At the r2SCAN+rVV10 level, monoclinic AgAuCl4 (C2/c) shows a formation energy of -0.57 eV per atom.
According to DFT (PBEsol), hexagonal MoNiP2 (P63/mmc) has a phonon-limited resistivity at 300 K along the best direction of 20.37 μΩ cm, a ratio of the highest to the lowest resistivity by direction of 1.02 and a resistivity at 300 K of a square wire 8 nm wide of 39.6 μΩ cm.
At the DFT (r2SCAN) level, rhombohedral Na3HoCl6 (R3) shows a hydrostatic piezoelectric coefficient of 0.6 pC/N, a least principal strain coefficient in a field along the polar axis of -1.4 pC/N, a largest piezoelectric shear coefficient of 4.2 pC/N and a largest coupling of a shear thickness vibration of 0.4 %.
At the hybrid DFT (HSE06) level, RbK3Nb3SbO12 (R-3m) shows a calculated least direct gap of 4.93 eV and a calculated band gap with spin-orbit coupling of 4.85 eV.
According to linear response in r2SCAN, trigonal Zr3TcOs2 (P-3m1) has an electron-phonon coupling λ in r2SCAN of 0.12.
According to BEEF-vdW, Zr4RuOsSi4 (Cm) (compare: unasked) has a formation energy in BEEF-vdW of -0.872 eV per atom and a spread of the formation energy over BEEF-vdW's ensemble of 0.138 eV per atom.
At the DFT (PBEsol) level, orthorhombic CaYB3C2 (Amm2) shows a magnetic moment of 0.00 μB per atom.
According to a learned potential, on slabs that it relaxed and DFT didn't, orthorhombic YIrGe2 (Immm) has a mean surface energy of the equilibrium shape, from slabs that a learned potential relaxed and DFT didn't of 1.67 J/m², a share of the equilibrium shape on its main form of face, from slabs that a learned potential relaxed and DFT didn't of 24 %, a flatness of the equilibrium shape, from slabs that a learned potential relaxed and DFT didn't of 1.06, an elongation of the equilibrium shape, from slabs that a learned potential relaxed and DFT didn't of 1.2 and a sphericity of the equilibrium shape, from slabs that a learned potential relaxed and DFT didn't of 0.95.
According to r2SCAN+rVV10, LiLaI4 (I41/a) has a magnetic moment of 0.00 μB per atom.
At the hybrid DFT (HSE06) level, rhombohedral AuSiSb (R3m) shows a calculated band gap of 1.10 eV.
At the DFT (r2SCAN) level, monoclinic Ta2CoNiH3 (Cm) shows a magnetic moment of 0.00 μB per atom.
At the hybrid DFT (HSE06) level, orthorhombic KLuZnSe3 (Cmcm) shows a calculated least direct gap of 3.12 eV, a density of 5.23 g/cm³ and an energy above competing phases of 15 meV/atom.
According to DFT (r2SCAN), BaRhSn2Sb (I4mm) has a density of 7.43 g/cm³, a cohesive energy of 4.03 eV/atom and a states at Fermi level of 0.321 per eV per atom.
At the DFT (r2SCAN) level, tetragonal ZrF3 (P4/ncc) shows a magnetic moment of 0.00 μB per atom.
At the hybrid DFT (HSE06) level, HgAlCl4 (P-1) shows a calculated least direct gap of 3.98 eV.
According to DFT (r2SCAN), orthorhombic BaMgF4 (Cmc21) has a static dielectric constant of 10.6. As measured, BaMgF4 (Cmc21) has a static permittivity of 10 (film).